[r²SCAN] Li2NiIn (#216): cell length a = 6.156 Å
[r²SCAN] BaLaNO (#160): heat of formation = -2.10 eV atom⁻¹
[r2SCAN+SOC] Pd3In (#59), (100) surface, 4.6 Å thick film: calculated energy band gap = 0.00 eV
[HSEsol+SOC] Ba2LaAu (#99), (110) surface, 13.8 Å thick film: average DOS within approximately ±0.2 eV of the Fermi level = 1.058 states/eV per atom
[HSE06] TaSnPtS6 (P1), Nb substituting for Ta, 1 in 4 (remark: doubtful: the cells may differ in a second way, such as a distortion that only some of them made, so their differences needn't come from the stated change): average DOS within approximately ±0.4 eV of the Fermi level = 0.147 states/eV per atom
[EAM (force field)] Zr2TiCo3Cu6 (#69) (remark: doubtful: it relaxed to a cell whose proportions differ from the given one's by over 8%): volume per atom = 13.3 A^3/atom
[r²SCAN] SrIr2In2 (#139), (100) surface, 9.0 Å thick film: mean NN distance = 2.682 Å, film thickness (nucleus to nucleus) = 6.988 Å, shortest interatomic distance = 2.397 Å
[MVS] 1T-NbS2, Zn replacing Nb (Zn_Nb), doped with 25% zinc: average DOS within approximately ±0.4 eV of the Fermi level = 0.329 states/eV per atom
[PBEsol] Ta11Nb (#65), (010) surface, 20.9 Å thick film: average DOS within approximately ±0.2 eV of the Fermi level = 1.308 states/eV per atom
[r²SCAN] MgYPdAu (#216): average DOS within approximately ±0.2 eV of the Fermi level = 0.555 states/eV per atom, mean Fermi speed = 7.166 10⁵ m/s
[r²SCAN] Hf3Zr2CN4 (#160), neutral Zr vacancy defect (v_Zr) (site 1 of 2), supercell size: 30 atoms, reference: pure elements: defect formation enthalpy ΔHf = 2.54 eV
[PET-OMat-S (machine-learned potential)] CrMnPd6 (#123), Sb replacing Cr (Sb_Cr), 1 in every 4 substituted: ΔE_sub = -1.23 eV
[r²SCAN] LaIr2In2 (#139), (100) surface, 8.6 Å thick film: γ_surf = 1.11 J m⁻²
[HSE06] 3R delafossite YCuO2, Co replacing Cu (Co_Cu), 1 in every 7 substituted (remark: doubtful: it includes the strain energy of another functional's geometry): ΔE_sub = -0.36 eV
[DD-RSH-CAM] SrPO3F (#14), neutral O self-interstitial (O_i), supercell of 24 atoms: calculated largest spacing between adjacent energy levels near the Fermi level = 10.15 eV, calculated ε(lowest unoccupied) − ε(highest occupied) = 10.15 eV
[MS-PBEl] BaSe3 (#18), Br replacing Se (Br_Se) (site 2 of 3), 1 in every 24 substituted (remark: doubtful: it includes the strain energy of another functional's geometry): ΔE_sub = -0.42 eV